MgZnZr2O6 [No. 8] / r²SCAN / Zr-site bond distance averaged over the first neighbor shell 2.134 angstrom
Zr4S5Te3 [No. 6] / PBE+D3(BJ) / Zr-site bond distance averaged over the first neighbor shell 2.571 angstrom